Simulation summary

ZrVCl6 (P-31c), temperature: 300, mass of: Zr, mass: 178.5
functional: Boltzmann equation in r²SCAN+U+rVV10, with Zr's mass set to 178.5
remark: without scattering by spins
orientation-averaged phonon thermal conductivity at 300 K from the Boltzmann transport equation using r²SCAN+U and a modified mass for one element: 1.86 W/mK
maximum directional κ_lat at T = 300 K from the phonon BTE with r²SCAN+U force constants and an artificial mass for one element: 2.46 W/mK
lattice thermal conductivity along the least conductive direction at 300 K (BTE, r2SCAN+U, atomic mass of one element modified): 0.66 W/mK
max/min anisotropy of κ_lat at 300 K from the r2SCAN+U phonon BTE with mass substitution on one element: 3.75
mean lattice thermal conductivity κ_l at 300 K with all elements monoisotopic and one assigned a different mass (Boltzmann transport, r2SCAN with a Hubbard U): 1.89 W/mK
a-axis lattice thermal conductivity at 300 K (BTE, r2SCAN+U, atomic mass of one element modified): 2.46 W/mK

monoclinic NiCu2SiO5 (C2/m), temperature: 300, mass of: Ni, mass: 300.0
functional: Boltzmann equation in r²SCAN+U, with Ni's mass set to 300
remark: without scattering by spins
orientation-averaged phonon thermal conductivity at 300 K from the Boltzmann transport equation using r²SCAN+U and a modified mass for one element: 5.67 W/mK
maximum directional κ_lat at T = 300 K from the phonon BTE with r²SCAN+U force constants and an artificial mass for one element: 7.41 W/mK
lattice thermal conductivity along the least conductive direction at 300 K (BTE, r2SCAN+U, atomic mass of one element modified): 3.89 W/mK
max/min anisotropy of κ_lat at 300 K from the r2SCAN+U phonon BTE with mass substitution on one element: 1.91
mean lattice thermal conductivity κ_l at 300 K with all elements monoisotopic and one assigned a different mass (Boltzmann transport, r2SCAN with a Hubbard U): 5.79 W/mK
a-axis lattice thermal conductivity at 300 K (BTE, r2SCAN+U, atomic mass of one element modified): 6.22 W/mK

rhombohedral CrMn2SbO6 (R3), temperature: 300, mass of: Mn, mass: 12.0
functional: Boltzmann equation in r²SCAN+U, with Mn's mass set to 12
remark: without scattering by spins
orientation-averaged phonon thermal conductivity at 300 K from the Boltzmann transport equation using r²SCAN+U and a modified mass for one element: 12.80 W/mK
maximum directional κ_lat at T = 300 K from the phonon BTE with r²SCAN+U force constants and an artificial mass for one element: 14.68 W/mK
lattice thermal conductivity along the least conductive direction at 300 K (BTE, r2SCAN+U, atomic mass of one element modified): 9.05 W/mK
max/min anisotropy of κ_lat at 300 K from the r2SCAN+U phonon BTE with mass substitution on one element: 1.62
mean lattice thermal conductivity κ_l at 300 K with all elements monoisotopic and one assigned a different mass (Boltzmann transport, r2SCAN with a Hubbard U): 12.85 W/mK
a-axis lattice thermal conductivity at 300 K (BTE, r2SCAN+U, atomic mass of one element modified): 14.68 W/mK

rhombohedral TiGeO3 (R-3), temperature: 300, mass of: Ti, mass: 91.2
functional: Boltzmann equation in r²SCAN+U+rVV10, with Ti's mass set to 91.2
orientation-averaged phonon thermal conductivity at 300 K from the Boltzmann transport equation using r²SCAN+U and a modified mass for one element: 10.78 W/mK
mean lattice thermal conductivity κ_l at 300 K with all elements monoisotopic and one assigned a different mass (Boltzmann transport, r2SCAN with a Hubbard U): 10.87 W/mK
mean relative phonon linewidth at 300 K (BTE, r2SCAN+U, one element's mass changed): 3.61 %
κ_C/(κ_P + κ_C) at T = 300 K (phonon BTE, r2SCAN+U, mass substitution on one element): 3.39 %
ratio of four-phonon to total scattering for heat-transporting modes at T = 300 K in an r2SCAN+U BTE calculation with the mass of one atomic species altered: 8.3 %
phonon mean free path at 50% cumulative lattice thermal conductivity at 300 K (BTE, r2SCAN+U, one element's mass changed): 175.6 nm

ferrous pseudobrookite (iron dititanate), temperature: 300, mass of: O, mass: 4.9
functional: Boltzmann equation in r²SCAN+U, with O's mass set to 4.9
remark: without scattering by spins
orientation-averaged phonon thermal conductivity at 300 K from the Boltzmann transport equation using r²SCAN+U and a modified mass for one element: 12.94 W/mK
maximum directional κ_lat at T = 300 K from the phonon BTE with r²SCAN+U force constants and an artificial mass for one element: 15.28 W/mK
lattice thermal conductivity along the least conductive direction at 300 K (BTE, r2SCAN+U, atomic mass of one element modified): 11.24 W/mK
max/min anisotropy of κ_lat at 300 K from the r2SCAN+U phonon BTE with mass substitution on one element: 1.36
mean lattice thermal conductivity κ_l at 300 K with all elements monoisotopic and one assigned a different mass (Boltzmann transport, r2SCAN with a Hubbard U): 13.03 W/mK
a-axis lattice thermal conductivity at 300 K (BTE, r2SCAN+U, atomic mass of one element modified): 15.28 W/mK

delafossite CuRhO2 (R-3m), temperature: 300, mass of: Rh, mass: 69.7
functional: Boltzmann equation in r²SCAN+U, with Rh's mass set to 69.7
orientation-averaged phonon thermal conductivity at 300 K from the Boltzmann transport equation using r²SCAN+U and a modified mass for one element: 75.22 W/mK
maximum directional κ_lat at T = 300 K from the phonon BTE with r²SCAN+U force constants and an artificial mass for one element: 78.68 W/mK
lattice thermal conductivity along the least conductive direction at 300 K (BTE, r2SCAN+U, atomic mass of one element modified): 68.32 W/mK
max/min anisotropy of κ_lat at 300 K from the r2SCAN+U phonon BTE with mass substitution on one element: 1.15
mean lattice thermal conductivity κ_l at 300 K with all elements monoisotopic and one assigned a different mass (Boltzmann transport, r2SCAN with a Hubbard U): 77.68 W/mK
mean relative phonon linewidth at 300 K (BTE, r2SCAN+U, one element's mass changed): 0.74 %

tetragonal Mo2WO6 (P42/mnm), temperature: 300, mass of: Mo, mass: 183.8
functional: Boltzmann equation in r²SCAN+U, with Mo's mass set to 183.8
remark: without scattering by spins
orientation-averaged phonon thermal conductivity at 300 K from the Boltzmann transport equation using r²SCAN+U and a modified mass for one element: 27.12 W/mK
maximum directional κ_lat at T = 300 K from the phonon BTE with r²SCAN+U force constants and an artificial mass for one element: 28.10 W/mK
lattice thermal conductivity along the least conductive direction at 300 K (BTE, r2SCAN+U, atomic mass of one element modified): 25.16 W/mK
max/min anisotropy of κ_lat at 300 K from the r2SCAN+U phonon BTE with mass substitution on one element: 1.12
mean lattice thermal conductivity κ_l at 300 K with all elements monoisotopic and one assigned a different mass (Boltzmann transport, r2SCAN with a Hubbard U): 28.92 W/mK
a-axis lattice thermal conductivity at 300 K (BTE, r2SCAN+U, atomic mass of one element modified): 28.10 W/mK

trigonal CrErTeO6 (P-31c), temperature: 300, mass of: Er, mass: 45.0
functional: Boltzmann equation in r²SCAN+U, with Er's mass set to 45
remark: without scattering by spins
orientation-averaged phonon thermal conductivity at 300 K from the Boltzmann transport equation using r²SCAN+U and a modified mass for one element: 14.16 W/mK
maximum directional κ_lat at T = 300 K from the phonon BTE with r²SCAN+U force constants and an artificial mass for one element: 16.07 W/mK
lattice thermal conductivity along the least conductive direction at 300 K (BTE, r2SCAN+U, atomic mass of one element modified): 10.34 W/mK
max/min anisotropy of κ_lat at 300 K from the r2SCAN+U phonon BTE with mass substitution on one element: 1.55
mean lattice thermal conductivity κ_l at 300 K with all elements monoisotopic and one assigned a different mass (Boltzmann transport, r2SCAN with a Hubbard U): 14.36 W/mK
a-axis lattice thermal conductivity at 300 K (BTE, r2SCAN+U, atomic mass of one element modified): 16.07 W/mK

monoclinic VMg4O5 (C2/m), temperature: 300, mass of: V, mass: 24.3
functional: Boltzmann equation in r²SCAN+U, with V's mass set to 24.3
remark: without scattering by spins
orientation-averaged phonon thermal conductivity at 300 K from the Boltzmann transport equation using r²SCAN+U and a modified mass for one element: 34.46 W/mK
maximum directional κ_lat at T = 300 K from the phonon BTE with r²SCAN+U force constants and an artificial mass for one element: 39.78 W/mK
lattice thermal conductivity along the least conductive direction at 300 K (BTE, r2SCAN+U, atomic mass of one element modified): 28.48 W/mK
max/min anisotropy of κ_lat at 300 K from the r2SCAN+U phonon BTE with mass substitution on one element: 1.40
mean lattice thermal conductivity κ_l at 300 K with all elements monoisotopic and one assigned a different mass (Boltzmann transport, r2SCAN with a Hubbard U): 37.57 W/mK
a-axis lattice thermal conductivity at 300 K (BTE, r2SCAN+U, atomic mass of one element modified): 34.25 W/mK

orthorhombic MnNiLiO4 (Imma), temperature: 300, grain: 20, mass of: Mn, mass: 120.0
functional: Boltzmann equation in r²SCAN+U, with Mn's mass set to 120
remark: without scattering by spins
orientation-averaged phonon thermal conductivity at 300 K from the Boltzmann transport equation using r²SCAN+U and a modified mass for one element: 20.16 W/mK
maximum directional κ_lat at T = 300 K from the phonon BTE with r²SCAN+U force constants and an artificial mass for one element: 25.50 W/mK
lattice thermal conductivity along the least conductive direction at 300 K (BTE, r2SCAN+U, atomic mass of one element modified): 15.85 W/mK
max/min anisotropy of κ_lat at 300 K from the r2SCAN+U phonon BTE with mass substitution on one element: 1.61
mean lattice thermal conductivity κ_l at 300 K with all elements monoisotopic and one assigned a different mass (Boltzmann transport, r2SCAN with a Hubbard U): 20.45 W/mK
a-axis lattice thermal conductivity at 300 K (BTE, r2SCAN+U, atomic mass of one element modified): 19.14 W/mK

pyrophanite (manganese(II) titanate) (R-3), temperature: 300, mass of: Mn, mass: 35.0
functional: Boltzmann equation in r²SCAN+U, with Mn's mass set to 35
remark: without scattering by spins
orientation-averaged phonon thermal conductivity at 300 K from the Boltzmann transport equation using r²SCAN+U and a modified mass for one element: 8.99 W/mK
maximum directional κ_lat at T = 300 K from the phonon BTE with r²SCAN+U force constants and an artificial mass for one element: 9.64 W/mK
lattice thermal conductivity along the least conductive direction at 300 K (BTE, r2SCAN+U, atomic mass of one element modified): 7.68 W/mK
max/min anisotropy of κ_lat at 300 K from the r2SCAN+U phonon BTE with mass substitution on one element: 1.25
mean lattice thermal conductivity κ_l at 300 K with all elements monoisotopic and one assigned a different mass (Boltzmann transport, r2SCAN with a Hubbard U): 9.01 W/mK
a-axis lattice thermal conductivity at 300 K (BTE, r2SCAN+U, atomic mass of one element modified): 9.64 W/mK

orthorhombic TiGd2O5, temperature: 300, mass of: Gd, mass: 56.5
functional: Boltzmann equation in r²SCAN+U, with Gd's mass set to 56.5
remark: without scattering by spins
orientation-averaged phonon thermal conductivity at 300 K from the Boltzmann transport equation using r²SCAN+U and a modified mass for one element: 8.02 W/mK
maximum directional κ_lat at T = 300 K from the phonon BTE with r²SCAN+U force constants and an artificial mass for one element: 11.61 W/mK
lattice thermal conductivity along the least conductive direction at 300 K (BTE, r2SCAN+U, atomic mass of one element modified): 6.16 W/mK
max/min anisotropy of κ_lat at 300 K from the r2SCAN+U phonon BTE with mass substitution on one element: 1.89
mean lattice thermal conductivity κ_l at 300 K with all elements monoisotopic and one assigned a different mass (Boltzmann transport, r2SCAN with a Hubbard U): 8.07 W/mK
a-axis lattice thermal conductivity at 300 K (BTE, r2SCAN+U, atomic mass of one element modified): 6.16 W/mK

orthorhombic VGa2O4 (Imma), temperature: 300, mass of: V, mass: 146.0
functional: Boltzmann equation in r²SCAN+U, with V's mass set to 146
remark: without scattering by electrons or spins
orientation-averaged phonon thermal conductivity at 300 K from the Boltzmann transport equation using r²SCAN+U and a modified mass for one element: 24.71 W/mK
maximum directional κ_lat at T = 300 K from the phonon BTE with r²SCAN+U force constants and an artificial mass for one element: 26.47 W/mK
lattice thermal conductivity along the least conductive direction at 300 K (BTE, r2SCAN+U, atomic mass of one element modified): 23.63 W/mK
max/min anisotropy of κ_lat at 300 K from the r2SCAN+U phonon BTE with mass substitution on one element: 1.12
mean lattice thermal conductivity κ_l at 300 K with all elements monoisotopic and one assigned a different mass (Boltzmann transport, r2SCAN with a Hubbard U): 24.82 W/mK
a-axis lattice thermal conductivity at 300 K (BTE, r2SCAN+U, atomic mass of one element modified): 23.63 W/mK

monoclinic V3Ca2O8 (C2/m), temperature: 300, mass of: Ca, mass: 300.0
functional: Boltzmann equation in r²SCAN+U, with Ca's mass set to 300
remark: without scattering by spins
orientation-averaged phonon thermal conductivity at 300 K from the Boltzmann transport equation using r²SCAN+U and a modified mass for one element: 4.41 W/mK
maximum directional κ_lat at T = 300 K from the phonon BTE with r²SCAN+U force constants and an artificial mass for one element: 4.97 W/mK
lattice thermal conductivity along the least conductive direction at 300 K (BTE, r2SCAN+U, atomic mass of one element modified): 3.93 W/mK
max/min anisotropy of κ_lat at 300 K from the r2SCAN+U phonon BTE with mass substitution on one element: 1.27
mean lattice thermal conductivity κ_l at 300 K with all elements monoisotopic and one assigned a different mass (Boltzmann transport, r2SCAN with a Hubbard U): 4.48 W/mK
a-axis lattice thermal conductivity at 300 K (BTE, r2SCAN+U, atomic mass of one element modified): 4.48 W/mK

tetragonal CrGaTeO6 (P42nm), temperature: 300, mass of: Te, mass: 61.0
functional: Boltzmann equation in r²SCAN+U, with Te's mass set to 61
remark: without scattering by spins
orientation-averaged phonon thermal conductivity at 300 K from the Boltzmann transport equation using r²SCAN+U and a modified mass for one element: 27.24 W/mK
maximum directional κ_lat at T = 300 K from the phonon BTE with r²SCAN+U force constants and an artificial mass for one element: 30.56 W/mK
lattice thermal conductivity along the least conductive direction at 300 K (BTE, r2SCAN+U, atomic mass of one element modified): 25.57 W/mK
max/min anisotropy of κ_lat at 300 K from the r2SCAN+U phonon BTE with mass substitution on one element: 1.20
mean lattice thermal conductivity κ_l at 300 K with all elements monoisotopic and one assigned a different mass (Boltzmann transport, r2SCAN with a Hubbard U): 27.78 W/mK
a-axis lattice thermal conductivity at 300 K (BTE, r2SCAN+U, atomic mass of one element modified): 25.57 W/mK

orthorhombic NiHo2BaO5 (Immm), temperature: 300, mass of: Ba, mass: 28.0
functional: Boltzmann equation in r²SCAN+U, with Ba's mass set to 28
remark: without scattering by spins
orientation-averaged phonon thermal conductivity at 300 K from the Boltzmann transport equation using r²SCAN+U and a modified mass for one element: 3.79 W/mK
maximum directional κ_lat at T = 300 K from the phonon BTE with r²SCAN+U force constants and an artificial mass for one element: 4.44 W/mK
lattice thermal conductivity along the least conductive direction at 300 K (BTE, r2SCAN+U, atomic mass of one element modified): 3.41 W/mK
max/min anisotropy of κ_lat at 300 K from the r2SCAN+U phonon BTE with mass substitution on one element: 1.30
mean lattice thermal conductivity κ_l at 300 K with all elements monoisotopic and one assigned a different mass (Boltzmann transport, r2SCAN with a Hubbard U): 3.80 W/mK
a-axis lattice thermal conductivity at 300 K (BTE, r2SCAN+U, atomic mass of one element modified): 4.44 W/mK

tetragonal NiK2O2 (I4/mmm), temperature: 300, grain: 20, mass of: O, mass: 39.0
functional: Boltzmann equation in r²SCAN+U, with O's mass set to 39
remark: without scattering by spins
orientation-averaged phonon thermal conductivity at 300 K from the Boltzmann transport equation using r²SCAN+U and a modified mass for one element: 3.05 W/mK
maximum directional κ_lat at T = 300 K from the phonon BTE with r²SCAN+U force constants and an artificial mass for one element: 3.43 W/mK
lattice thermal conductivity along the least conductive direction at 300 K (BTE, r2SCAN+U, atomic mass of one element modified): 2.86 W/mK
max/min anisotropy of κ_lat at 300 K from the r2SCAN+U phonon BTE with mass substitution on one element: 1.20
mean lattice thermal conductivity κ_l at 300 K with all elements monoisotopic and one assigned a different mass (Boltzmann transport, r2SCAN with a Hubbard U): 3.07 W/mK
a-axis lattice thermal conductivity at 300 K (BTE, r2SCAN+U, atomic mass of one element modified): 2.86 W/mK

LiNiSbO4 (Imma), temperature: 300, grain: 20, mass of: Li, mass: 1.0
functional: Boltzmann equation in r²SCAN+U, with Li's mass set to 1
remark: without scattering by spins
orientation-averaged phonon thermal conductivity at 300 K from the Boltzmann transport equation using r²SCAN+U and a modified mass for one element: 21.25 W/mK
maximum directional κ_lat at T = 300 K from the phonon BTE with r²SCAN+U force constants and an artificial mass for one element: 28.48 W/mK
lattice thermal conductivity along the least conductive direction at 300 K (BTE, r2SCAN+U, atomic mass of one element modified): 17.05 W/mK
max/min anisotropy of κ_lat at 300 K from the r2SCAN+U phonon BTE with mass substitution on one element: 1.67
mean lattice thermal conductivity κ_l at 300 K with all elements monoisotopic and one assigned a different mass (Boltzmann transport, r2SCAN with a Hubbard U): 21.62 W/mK
a-axis lattice thermal conductivity at 300 K (BTE, r2SCAN+U, atomic mass of one element modified): 18.22 W/mK

hexagonal Mo3Zn2O8 (P63mc), temperature: 300, mass of: Mo, mass: 183.8
functional: Boltzmann equation in r²SCAN+U, with Mo's mass set to 183.8
orientation-averaged phonon thermal conductivity at 300 K from the Boltzmann transport equation using r²SCAN+U and a modified mass for one element: 9.91 W/mK
maximum directional κ_lat at T = 300 K from the phonon BTE with r²SCAN+U force constants and an artificial mass for one element: 11.60 W/mK
lattice thermal conductivity along the least conductive direction at 300 K (BTE, r2SCAN+U, atomic mass of one element modified): 6.54 W/mK
max/min anisotropy of κ_lat at 300 K from the r2SCAN+U phonon BTE with mass substitution on one element: 1.77
mean lattice thermal conductivity κ_l at 300 K with all elements monoisotopic and one assigned a different mass (Boltzmann transport, r2SCAN with a Hubbard U): 10.33 W/mK
mean relative phonon linewidth at 300 K (BTE, r2SCAN+U, one element's mass changed): 1.30 %

monoclinic Ta2FeMg2O8 (C2/c), temperature: 300, mass of: Ta, mass: 92.9
functional: Boltzmann equation in r²SCAN+U, with Ta's mass set to 92.9
remark: without scattering by spins
orientation-averaged phonon thermal conductivity at 300 K from the Boltzmann transport equation using r²SCAN+U and a modified mass for one element: 5.12 W/mK
maximum directional κ_lat at T = 300 K from the phonon BTE with r²SCAN+U force constants and an artificial mass for one element: 6.25 W/mK
lattice thermal conductivity along the least conductive direction at 300 K (BTE, r2SCAN+U, atomic mass of one element modified): 4.18 W/mK
max/min anisotropy of κ_lat at 300 K from the r2SCAN+U phonon BTE with mass substitution on one element: 1.50
mean lattice thermal conductivity κ_l at 300 K with all elements monoisotopic and one assigned a different mass (Boltzmann transport, r2SCAN with a Hubbard U): 5.14 W/mK
a-axis lattice thermal conductivity at 300 K (BTE, r2SCAN+U, atomic mass of one element modified): 4.37 W/mK

triclinic CuCd2P2O8 (P-1), temperature: 300, grain: 50, mass of: Cd, mass: 65.4
functional: Boltzmann equation in r²SCAN+U, with Cd's mass set to 65.4
remark: without scattering by spins
orientation-averaged phonon thermal conductivity at 300 K from the Boltzmann transport equation using r²SCAN+U and a modified mass for one element: 4.51 W/mK
maximum directional κ_lat at T = 300 K from the phonon BTE with r²SCAN+U force constants and an artificial mass for one element: 5.10 W/mK
lattice thermal conductivity along the least conductive direction at 300 K (BTE, r2SCAN+U, atomic mass of one element modified): 3.72 W/mK
max/min anisotropy of κ_lat at 300 K from the r2SCAN+U phonon BTE with mass substitution on one element: 1.37
mean lattice thermal conductivity κ_l at 300 K with all elements monoisotopic and one assigned a different mass (Boltzmann transport, r2SCAN with a Hubbard U): 4.53 W/mK
a-axis lattice thermal conductivity at 300 K (BTE, r2SCAN+U, atomic mass of one element modified): 4.72 W/mK

inverse spinel NFO (Imma), temperature: 300, mass of: Ni, mass: 184.0
functional: Boltzmann equation in r²SCAN+U, with Ni's mass set to 184
remark: without scattering by spins
orientation-averaged phonon thermal conductivity at 300 K from the Boltzmann transport equation using r²SCAN+U and a modified mass for one element: 20.87 W/mK
maximum directional κ_lat at T = 300 K from the phonon BTE with r²SCAN+U force constants and an artificial mass for one element: 21.60 W/mK
lattice thermal conductivity along the least conductive direction at 300 K (BTE, r2SCAN+U, atomic mass of one element modified): 20.06 W/mK
max/min anisotropy of κ_lat at 300 K from the r2SCAN+U phonon BTE with mass substitution on one element: 1.08
mean lattice thermal conductivity κ_l at 300 K with all elements monoisotopic and one assigned a different mass (Boltzmann transport, r2SCAN with a Hubbard U): 21.47 W/mK
a-axis lattice thermal conductivity at 300 K (BTE, r2SCAN+U, atomic mass of one element modified): 20.94 W/mK

GdCuO2 (R-3m), temperature: 300, mass of: Gd, mass: 55.8
functional: Boltzmann equation in r²SCAN+U, with Gd's mass set to 55.8
remark: without scattering by spins
orientation-averaged phonon thermal conductivity at 300 K from the Boltzmann transport equation using r²SCAN+U and a modified mass for one element: 19.31 W/mK
maximum directional κ_lat at T = 300 K from the phonon BTE with r²SCAN+U force constants and an artificial mass for one element: 22.87 W/mK
lattice thermal conductivity along the least conductive direction at 300 K (BTE, r2SCAN+U, atomic mass of one element modified): 17.53 W/mK
max/min anisotropy of κ_lat at 300 K from the r2SCAN+U phonon BTE with mass substitution on one element: 1.30
mean lattice thermal conductivity κ_l at 300 K with all elements monoisotopic and one assigned a different mass (Boltzmann transport, r2SCAN with a Hubbard U): 19.83 W/mK
a-axis lattice thermal conductivity at 300 K (BTE, r2SCAN+U, atomic mass of one element modified): 17.53 W/mK

CrUO4 (Pbcn), temperature: 300, mass of: Cr, mass: 238.0
functional: Boltzmann equation in r²SCAN+U, with Cr's mass set to 238
remark: without scattering by spins
orientation-averaged phonon thermal conductivity at 300 K from the Boltzmann transport equation using r²SCAN+U and a modified mass for one element: 11.50 W/mK
maximum directional κ_lat at T = 300 K from the phonon BTE with r²SCAN+U force constants and an artificial mass for one element: 13.44 W/mK
lattice thermal conductivity along the least conductive direction at 300 K (BTE, r2SCAN+U, atomic mass of one element modified): 9.47 W/mK
max/min anisotropy of κ_lat at 300 K from the r2SCAN+U phonon BTE with mass substitution on one element: 1.42
mean lattice thermal conductivity κ_l at 300 K with all elements monoisotopic and one assigned a different mass (Boltzmann transport, r2SCAN with a Hubbard U): 11.62 W/mK
a-axis lattice thermal conductivity at 300 K (BTE, r2SCAN+U, atomic mass of one element modified): 11.59 W/mK

orthorhombic Cu2BaO3 (Cmmm), temperature: 300, mass of: Ba, mass: 87.6
functional: Boltzmann equation in r²SCAN+U, with Ba's mass set to 87.6
remark: without scattering by spins
orientation-averaged phonon thermal conductivity at 300 K from the Boltzmann transport equation using r²SCAN+U and a modified mass for one element: 7.22 W/mK
maximum directional κ_lat at T = 300 K from the phonon BTE with r²SCAN+U force constants and an artificial mass for one element: 10.10 W/mK
lattice thermal conductivity along the least conductive direction at 300 K (BTE, r2SCAN+U, atomic mass of one element modified): 3.76 W/mK
max/min anisotropy of κ_lat at 300 K from the r2SCAN+U phonon BTE with mass substitution on one element: 2.68
mean lattice thermal conductivity κ_l at 300 K with all elements monoisotopic and one assigned a different mass (Boltzmann transport, r2SCAN with a Hubbard U): 7.26 W/mK
a-axis lattice thermal conductivity at 300 K (BTE, r2SCAN+U, atomic mass of one element modified): 10.10 W/mK

delafossite CuGaO2 (R-3m), temperature: 300, grain: 20, mass of: Ga, mass: 52.0
functional: Boltzmann equation in r²SCAN+U, with Ga's mass set to 52
orientation-averaged phonon thermal conductivity at 300 K from the Boltzmann transport equation using r²SCAN+U and a modified mass for one element: 31.67 W/mK
maximum directional κ_lat at T = 300 K from the phonon BTE with r²SCAN+U force constants and an artificial mass for one element: 45.73 W/mK
lattice thermal conductivity along the least conductive direction at 300 K (BTE, r2SCAN+U, atomic mass of one element modified): 24.64 W/mK
max/min anisotropy of κ_lat at 300 K from the r2SCAN+U phonon BTE with mass substitution on one element: 1.86
mean lattice thermal conductivity κ_l at 300 K with all elements monoisotopic and one assigned a different mass (Boltzmann transport, r2SCAN with a Hubbard U): 32.23 W/mK
mean relative phonon linewidth at 300 K (BTE, r2SCAN+U, one element's mass changed): 1.95 %

monoclinic PtCoNd2O6 (P21/c), temperature: 300, grain: 50, mass of: Nd, mass: 45.0
functional: Boltzmann equation in r²SCAN+U, with Nd's mass set to 45
remark: without scattering by spins
orientation-averaged phonon thermal conductivity at 300 K from the Boltzmann transport equation using r²SCAN+U and a modified mass for one element: 6.31 W/mK
maximum directional κ_lat at T = 300 K from the phonon BTE with r²SCAN+U force constants and an artificial mass for one element: 6.96 W/mK
lattice thermal conductivity along the least conductive direction at 300 K (BTE, r2SCAN+U, atomic mass of one element modified): 5.90 W/mK
max/min anisotropy of κ_lat at 300 K from the r2SCAN+U phonon BTE with mass substitution on one element: 1.18
mean lattice thermal conductivity κ_l at 300 K with all elements monoisotopic and one assigned a different mass (Boltzmann transport, r2SCAN with a Hubbard U): 6.33 W/mK
a-axis lattice thermal conductivity at 300 K (BTE, r2SCAN+U, atomic mass of one element modified): 6.17 W/mK

hexagonal chromium(III) bromide (CrBr3) (P63/mcm), temperature: 300, mass of: Cr, mass: 96.0
functional: Boltzmann equation in r²SCAN+U+rVV10, with Cr's mass set to 96
remark: without scattering by spins
orientation-averaged phonon thermal conductivity at 300 K from the Boltzmann transport equation using r²SCAN+U and a modified mass for one element: 5.51 W/mK
maximum directional κ_lat at T = 300 K from the phonon BTE with r²SCAN+U force constants and an artificial mass for one element: 15.06 W/mK
lattice thermal conductivity along the least conductive direction at 300 K (BTE, r2SCAN+U, atomic mass of one element modified): 0.74 W/mK
max/min anisotropy of κ_lat at 300 K from the r2SCAN+U phonon BTE with mass substitution on one element: 20.41
mean lattice thermal conductivity κ_l at 300 K with all elements monoisotopic and one assigned a different mass (Boltzmann transport, r2SCAN with a Hubbard U): 5.65 W/mK
a-axis lattice thermal conductivity at 300 K (BTE, r2SCAN+U, atomic mass of one element modified): 0.74 W/mK

RaCr2O6 (Cmcm), temperature: 300, mass of: Ra, mass: 137.3
functional: Boltzmann equation in r²SCAN+U, with Ra's mass set to 137.3
remark: without scattering by spins
orientation-averaged phonon thermal conductivity at 300 K from the Boltzmann transport equation using r²SCAN+U and a modified mass for one element: 2.55 W/mK
maximum directional κ_lat at T = 300 K from the phonon BTE with r²SCAN+U force constants and an artificial mass for one element: 4.65 W/mK
lattice thermal conductivity along the least conductive direction at 300 K (BTE, r2SCAN+U, atomic mass of one element modified): 1.36 W/mK
max/min anisotropy of κ_lat at 300 K from the r2SCAN+U phonon BTE with mass substitution on one element: 3.41
mean lattice thermal conductivity κ_l at 300 K with all elements monoisotopic and one assigned a different mass (Boltzmann transport, r2SCAN with a Hubbard U): 2.58 W/mK
a-axis lattice thermal conductivity at 300 K (BTE, r2SCAN+U, atomic mass of one element modified): 1.36 W/mK

monoclinic Cu2Ba4O7 (P21/c), temperature: 300, mass of: Ba, mass: 87.6
functional: Boltzmann equation in r²SCAN+U, with Ba's mass set to 87.6
orientation-averaged phonon thermal conductivity at 300 K from the Boltzmann transport equation using r²SCAN+U and a modified mass for one element: 4.07 W/mK
maximum directional κ_lat at T = 300 K from the phonon BTE with r²SCAN+U force constants and an artificial mass for one element: 4.18 W/mK
lattice thermal conductivity along the least conductive direction at 300 K (BTE, r2SCAN+U, atomic mass of one element modified): 3.97 W/mK
max/min anisotropy of κ_lat at 300 K from the r2SCAN+U phonon BTE with mass substitution on one element: 1.05
mean lattice thermal conductivity κ_l at 300 K with all elements monoisotopic and one assigned a different mass (Boltzmann transport, r2SCAN with a Hubbard U): 4.07 W/mK
mean relative phonon linewidth at 300 K (BTE, r2SCAN+U, one element's mass changed): 2.62 %

Ca2VO3 (P-3m1), temperature: 300, grain: 20, mass of: Ca, mass: 24.3
functional: Boltzmann equation in r²SCAN+U, with Ca's mass set to 24.3
remark: without scattering by spins
orientation-averaged phonon thermal conductivity at 300 K from the Boltzmann transport equation using r²SCAN+U and a modified mass for one element: 28.18 W/mK
maximum directional κ_lat at T = 300 K from the phonon BTE with r²SCAN+U force constants and an artificial mass for one element: 32.12 W/mK
lattice thermal conductivity along the least conductive direction at 300 K (BTE, r2SCAN+U, atomic mass of one element modified): 20.29 W/mK
max/min anisotropy of κ_lat at 300 K from the r2SCAN+U phonon BTE with mass substitution on one element: 1.58
mean lattice thermal conductivity κ_l at 300 K with all elements monoisotopic and one assigned a different mass (Boltzmann transport, r2SCAN with a Hubbard U): 29.38 W/mK
a-axis lattice thermal conductivity at 300 K (BTE, r2SCAN+U, atomic mass of one element modified): 32.12 W/mK

rhombohedral WMg3O6 (R-3), temperature: 300, mass of: Mg, mass: 58.7
functional: Boltzmann equation in r²SCAN+U, with Mg's mass set to 58.7
orientation-averaged phonon thermal conductivity at 300 K from the Boltzmann transport equation using r²SCAN+U and a modified mass for one element: 3.13 W/mK
maximum directional κ_lat at T = 300 K from the phonon BTE with r²SCAN+U force constants and an artificial mass for one element: 3.27 W/mK
lattice thermal conductivity along the least conductive direction at 300 K (BTE, r2SCAN+U, atomic mass of one element modified): 2.85 W/mK
max/min anisotropy of κ_lat at 300 K from the r2SCAN+U phonon BTE with mass substitution on one element: 1.15
mean lattice thermal conductivity κ_l at 300 K with all elements monoisotopic and one assigned a different mass (Boltzmann transport, r2SCAN with a Hubbard U): 3.14 W/mK
mean relative phonon linewidth at 300 K (BTE, r2SCAN+U, one element's mass changed): 4.21 %